First-principles data

1. InGaZnO4 (amorphous, low density, 5.24 g/cm³), Ga atom (bonded to 4 O; 3.29 Å from the defect) at interstitial H (charge -1; as a hydroxyl; nearest metals Zn at 2.6 Å, In at 2.7 Å, In at 2.7 Å, Ga at 3.0 Å and Ga at 3.3 Å): r2SCAN meta-GGA (remark: such values missed their lab check; a learned potential made the glass; metals trap two of the electrons, and in HSE06 such forms are almost never as stable as charge +1; includes a lasting rearrangement of the glass) NQCC C_Q for Ga-71 -14.7 MHz, EFG tensor asymmetry 0.85